DFT results

Task: estimate the hybrid DFT (HSE06) result for the B_Ga–Sc_Ga complex in wurtzite gallium nitride (P6_3mc, no. 186) (charge-state-specific ground-state geometry) (remark: not checked against measurements).
Answer: lowest principal value of the elastic dipole (positive if it expands the crystal) (charge 0) -11.4 eV, middle principal value of the elastic dipole (positive if it expands the crystal) (charge 0) -9.8 eV and highest principal value of the elastic dipole (positive if it expands the crystal) (charge 0) -8.2 eV

Q: What does PBEsol + Kubo-Greenwood give for random substitution of aluminum by chlorine in Al3Sc (scandium trialuminide) (Pm-3m, no. 221) (Al-site fraction 16%, overall site fraction 12.0/100, no phonons, direction-averaged) (remark: many defects may have changed form on relaxing)?
A: The residual resistivity is 149 μΩ cm and the residual resistivity per defect concentration is 12 μΩ cm per % of sites.

Task: estimate the LAK on r²SCAN geometries result for a Ga atom (bonded to 4 O; to 5 O without the defect; 2.10 Å from the defect) at an O vacancy (charge +2; the missing O was bonded to 2 Ga and 2 Zn; nearest metals Ga at 2.1 Å, Zn at 2.2 Å, Zn at 2.5 Å, Ga at 2.6 Å and Ga at 3.4 Å) in a-InGaZnO (In:Ga:Zn = 1:2:1) (remark: such values missed their lab check; a learned potential made the glass).
Answer: quadrupole coupling C_Q of ⁷¹Ga 22.1 MHz

Q: What does B3LYP-D4/C-PCM give for the second transition state in the aqueous oxidation of the Ge-Ge bond of Ge(OGeH3)2(GeH3)-GeH3 (a cluster model of germanium under its native oxide) by peracetic acid (3 further explicit waters, etchant at 1 mol/L, multistep oxidation; at this point: 2 Ge-O bonds form, Ge-Ge breaks and O-O breaks)?
A: The Ge-Ge distance (bond to the leaving group) is 2.567 Å, the magnitude of the imaginary frequency is 503 cm-1, the Ge-O distance (forming bond) is 3.122 Å and the angle between the forming bond and the bond to the leaving group is 95 degrees.

Task: estimate the DFT-PBEsol result for tin-doped HfO2 in the polar Pca2_1 phase, Sn on 6.25% of cation sites ((111) film, 0% biaxial strain, Hf30Sn2O64 SQS cell, homogeneous polarization switching via Pbcm with O crossing the cation planes) (remark: not checked against measurements).
Answer: switching barrier 171.4 meV per formula unit, energy of the reversed state relative to the start, with the dopants left in place 0.2 meV per formula unit and spontaneous polarization (half the charge switched along c) 69.2 μC/cm²

Q: What does r²SCAN molecular dynamics give for one impact of a neutral 25 eV H atom on single WSe2 sheet (normal incidence, on a line 0.51 Å from Se at the top and 1.48 Å from W 1.7 Å below the top, slab at 0 K, depth measured down from the highest host atom, negative above it) (remark: the pseudopotentials make the closest collision's repulsion too low; one trajectory, not a mean)?
A: The depth of the projectile (at 0.1 fs) is -3.11 Å, the depth of the projectile (at 1 fs) is -2.48 Å, the depth of the projectile (at 1.9 fs) is -1.85 Å, the depth of the projectile (at 2.9 fs) is -1.22 Å, the depth of the projectile (at 4.1 fs) is -0.54 Å and the depth of the projectile (at 5.2 fs) is -0.36 Å.

Q: What does r²SCAN on r²SCAN+rVV10 geometries give for intact adsorbed TaCl5 on H-terminated Si0.5Ge0.5(100)-(2×1) (one H per dimer atom) (0.82 nm⁻² coverage) (remark: one random arrangement of the alloy)?
A: The shift of the vacuum level by the adsorbate (relative to the adsorbate-free surface) is 0.45 eV.

Task: estimate the RPBE//rev-vdW-DF2 result for the surface reaction between Al(CH3)3* and WO2Cl2* giving Al(CH3)3Cl* and WO2Cl* on tungsten (110) (remark: this method puts whole depositions too far uphill; a pose with a barely broken bond is lower; a bond is so stretched that an adsorbate may be little more than its pieces).
Answer: reaction energy (each species adsorbed separately) -0.87 eV

Q: What does HISS give for model 2 of an O vacancy with added 2 F near the a-HfO2/a-SiO2 interface (d_int = 0.3 Å (in a-HfO2, from interface #1)) (remark: one site in one model; not checked against measurements)?
A: The binding energy (positive if bound) relative to 2 free F atoms (charge 0 before and after) is 11.35 eV and the binding energy (positive if bound) relative to 2 free F atoms (Fermi level at the CBM of amorphous HfO2) is 11.35 eV.

Q: What does RPBE give for a single Ag adatom on Ni(111) under 1.5% of biaxial tension (remark: the same calculation in r2SCAN+rVV10 missed its lab check on metal adatoms)?
A: The adsorption energy from the free atom (negative if bound) is -1.980 eV.

Q: What does RPBE//rev-vdW-DF2 give for Si2Cl6 adsorbed on Co/Si-terminated CoSi(100) precovered with 20.5 Co per nm² (1.17 nm² cell) (remark: the same calculation in rev-vdW-DF2 missed its lab check on clean surfaces; it may split as it lands)?
A: The adsorption energy (negative if bound) is 0.92 eV.

Task: estimate the hybrid DFT (HSE06) result for Y_Hf in polar orthorhombic hafnium oxide (Pca2_1, no. 29) (charge +1, spin 1, about C1 symmetry, nucleus: Hf with 7 O at 2.05 to 2.21 Å, 4.2 Å from the atom with the most spin) (remark: a lower, rearranged state exists; the defect's images may have set the spin's place; the electron may be partly the host's own; the isotropic part lacks core polarization).
Answer: isotropic ¹⁷⁷Hf hyperfine coupling a -11.3 MHz and axial ¹⁷⁷Hf hyperfine coupling b (A∥ = a + 2b) 0.36 MHz

Task: estimate the hybrid DFT (HSE06) result for Ca on Sn's site in rutile SnO2 (P42/mnm) (charge +1, spin 3/2, about Cs symmetry, nucleus: O with 2 Sn at 2.13 to 2.14 Å and 1 Ca at 2.32 Å, with the most spin, mean of 3 alike) (remark: the ground state is unsure).
Answer: isotropic ¹⁷O hyperfine coupling a -16.0 MHz, axial ¹⁷O hyperfine coupling b (A∥ = a + 2b) -43.3 MHz, quadrupole coupling eQVzz/h of ¹⁷O -14.0 MHz, field-gradient asymmetry η 0.55, net spin on the atom (in its Voronoi cell) 0.886 electrons and net s spin on the atom (in its PAW sphere) 0.013 electrons

Task: estimate the PBEsol on r²SCAN geometries result for dissolved Hf in Zr (P63/mmc) (remark: the same calculation in r2SCAN missed its lab check on differences between solutes).
Answer: equilibrium activation energy of diffusion by vacancies, from its most stable site 2.90 eV

Q: What does ωB97M-V//r²SCAN+rVV10 give for the reaction O-SiH3* + H2O2 → O-SiH2(OH)* + H2O (oxidant's insertion; following O-H* + SiH3(NiPr2) → O-SiH3* + HNiPr2; the grafted Si is bonded to one O of the surface) on α-cristobalite SiO2(101) with single silanols (one OH per surface Si) at 4.9 per nm² (surface supercell of 1.63 nm²) (remark: not checked against measurements)?
A: The activation barrier (from the adsorbed state) is 1.45 eV.

Q: What does r²SCAN ΔSCF on r²SCAN+rVV10 geometries give for an O atom (in a molecule with no bond to the surface; bonded to C; accepting 2 H bonds from O) of intact adsorbed EtCOOH on hydroxyl-terminated α-Al2O3(0001) at a bridging OH coverage of 15.3 nm⁻² (0.73 nm⁻² coverage) (remark: not checked against measurements)?
A: The core-level O 1s binding-energy shift (relative to O bonded to C in gaseous EtCOOH) is -1.50 eV, the initial-state part of the O 1s shift (relative to O bonded to C in gaseous EtCOOH) is -0.35 eV and the final-state (screening) part of the O 1s shift (relative to O bonded to C in gaseous EtCOOH) is -1.15 eV.